crystal	system	functional	Bader charge on a single Al atom at 2.6 Å from the defect centre [e]	Bader charge on a single O atom at 3.0 Å from the defect centre [e]	Bader charge on a single O atom at 3.3 Å from the defect centre [e]	Bader charge on a single O atom at 3.4 Å from the defect centre [e]	Bader charge on a single O atom at 3.5 Å from the defect centre [e]	Bader charge on a single Al atom at 3.5 Å from the defect centre [e]
α-Al₂O₃	point defect C(O), charge -2	DFT (r2SCAN)	2.46	-1.65	-1.68	-1.65	-1.64	2.48